According to r2SCAN+rVV10, 1,2-ethanedithiol adsorbed on amorphous HfO2 film surface with an areal OH density of 6.7/nm² (surface cell area 1.19 nm²) (remark: one patch of a glass that a learned potential made) has a closest approach of the molecule's S to any surface Hf atom of 2.93 Å, a closest approach of the molecule's S to any surface H atom of 2.33 Å, a closest approach of the molecule's H to any surface O atom of 2.00 Å and a total Bader charge of the adsorbed molecule of 0.05 e.